Computed values

Calculations on TlCeSiS$_4$ (P$\bar{1}$, no. 2) with r²SCAN+rVV10 yield a volume of 25.0 A^3/atom.
Calculations on DyNd2Te6Tl3 (C2/m) with r²SCAN+rVV10 yield a volume of 35.2 A^3/atom.
Calculations on TlPu$_2$Br$_6$ (P$\bar{3}$1m, no. 162) with r²SCAN+rVV10 yield a volume of 37.6 A^3/atom.
Calculations on Fr$_2$NaAcCl$_6$ (Fm$\bar{3}$m, no. 225) with r²SCAN+rVV10 yield a volume of 34.2 A^3/atom.
Calculations on Li$_6$CrCl$_8$ (I4/mmm, no. 139) with r²SCAN+U yield a volume of 18.1 A^3/atom.
With r²SCAN, we obtain for NbMoB$_2$ (Amm2, no. 38) a volume of 10.8 A^3/atom.
With r²SCAN+rVV10, we obtain for Rb$_2$LiBiCl$_6$ (Fm$\bar{3}$m, no. 225) a volume of 28.0 A^3/atom.
With r²SCAN, we obtain for Ba$_2$Ag$_2$Au (Amm2, no. 38) a volume of 31.1 A^3/atom.
Calculations on Ba$_4$RhO$_6$ (R$\bar{3}$c, no. 167) with r²SCAN yield a volume of 17.4 A^3/atom.
With r²SCAN+U, we obtain for Li4PbNiO6 (C2) a volume of 9.5 A^3/atom.
Calculations on Mg2Rh5GaB2 (P4/mbm) with r²SCAN yield a volume of 12.7 A^3/atom.
With r²SCAN, we obtain for Ti$_6$AgSn (P$\bar{6}$m2, no. 187) a volume of 17.7 A^3/atom.
With r²SCAN, we obtain for VRh4Zn2Ga (P4/mmm) a volume of 13.3 A^3/atom.
With r²SCAN, we obtain for Ta$_2$CoRhSn$_2$ (Pm, no. 6) a volume of 18.4 A^3/atom.
With r²SCAN, we obtain for Y$_2$FePdC (P4/mmm, no. 123) a volume of 18.1 A^3/atom.
With r²SCAN, we obtain for Ta5Co (Cmmm) a volume of 16.9 A^3/atom.